BeTe3 in P-421m
functional: DFT-PBEsol
average volume per atom: 29.0 Å3/atom

BaMnAsBi in I4/mmm
functional: DFT-PBE
average volume per atom: 29.1 Å3/atom

AgCu2Cl3 in I-4m2
functional: GFN1-xTB (tight binding)
average volume per atom: 22.8 Å3/atom

NbZrCN in R3m
functional: SevenNet-0 (machine-learned potential)
average volume per atom: 11.9 Å3/atom